With r2SCAN, we obtain for Y2PdPt4Ga3 in P-4m2 a theoretical band gap of 0.00 eV.
With r2SCAN, we obtain for ordered Mg0.8Cd0.2S in I-4m2 an electrons per atom (filled shells, Cd 4d) of 10, a band centre from the valence band top (filled shells, Cd 4d) of -7.06 eV, an electrons per atom (filled shells, S 3p) of 5.4 and a band centre from the valence band top (filled shells, S 3p) of -1.55 eV.